We ran PBEsol+DMFT on a neutral Mn vacancy in MgMn2Te4 (I41/amd) (28-atom cell) and found that its maximum PM-phase persistent d-shell moment is 4.050 μ_B and its max. d-shell μ_inst is 4.142 μ_B.
We ran PBEsol+DMFT on a (101)-oriented slab of intermetallic Ti₃RuZn₂ (slab thickness ca. 9 Å, Miller indices {310} referred to the underlying cubic lattice) and found that its maximum PM-phase persistent d-shell moment is 0.591 μ_B, its max. d-shell μ_inst is 1.839 μ_B and its quasiparticle mass enhancement is 1.308.
We ran PBEsol+DMFT on a molybdenum substitutional on zinc in ordered chalcopyrite SnZnP₂ (substitution level 1/8) and found that its maximum PM-phase persistent d-shell moment is 0.131 μ_B and its max. d-shell μ_inst is 1.626 μ_B.
We ran PBEsol+DMFT on an antimony substitutional on molybdenum (3-fold site) in trigonal VMoS₃Te (P3m1, no. 156) (substitution level 1/6) and found that its maximum PM-phase persistent d-shell moment is 0.703 μ_B and its max. d-shell μ_inst is 1.955 μ_B.
When a magnesium substitutional on nickel in awaruite (FeNi₃) (substitution level 1/24) is calculated with PBEsol+DMFT, the maximum PM-phase persistent d-shell moment is 2.500 μ_B and the max. d-shell μ_inst is 2.725 μ_B.
When the (100) surface of CoCu5Al (I4mm) (5.2 Å film) is calculated with PBEsol+DMFT (remark: doubtful: the cells may differ in a second way, such as a distortion that only some of them made, so their differences needn't come from the stated change), the maximum PM-phase persistent d-shell moment is 1.461 μ_B and the max. d-shell μ_inst is 1.786 μ_B.
We ran PBEsol+DMFT on a (001)-oriented slab of intermetallic CrIr₂ (~8 Å thick ({0001} of the parent hexagonal lattice), outermost Ir replaced by Pd) and found that its maximum PM-phase persistent d-shell moment is 3.431 μ_B and its max. d-shell μ_inst is 3.718 μ_B.
We ran PBEsol+DMFT on a neutral tungsten vacancy in cubic intermetallic WRu₂Zn (Fm-3m, no. 225) (32-atom supercell) and found that its maximum PM-phase persistent d-shell moment is 0.111 μ_B and its max. d-shell μ_inst is 1.486 μ_B.
We ran PBEsol+DMFT on a rhenium substitutional on molybdenum (site 1 of 2) in hexagonal intermetallic Mo₂Ir₃Co₃ (P-6m2, no. 187) (substitution level 1/6) and found that its maximum PM-phase persistent d-shell moment is 0.427 μ_B and its max. d-shell μ_inst is 1.772 μ_B.
When the (100) face of tetragonal SrMnSb₂ (strontium manganese antimonide) (P4/nmm, no. 129) (8.7 Å thick film) is calculated with PBEsol+DMFT (remark: not the ground state), the maximum PM-phase persistent d-shell moment is 3.300 μ_B and the max. d-shell μ_inst is 3.486 μ_B.
When monoclinic Y₂CrMnO₆ (yttrium chromium manganese oxide) (P2₁/c, no. 14) is calculated with PBEsol+DMFT (remark: not the ground state), the maximum PM-phase persistent d-shell moment is 3.843 μ_B and the max. d-shell μ_inst is 3.925 μ_B.
When D1a Ni₄Mo is calculated with PBEsol+DMFT, the maximum PM-phase persistent d-shell moment is 0.131 μ_B, the max. d-shell μ_inst is 1.785 μ_B and the quasiparticle mass enhancement is 1.462.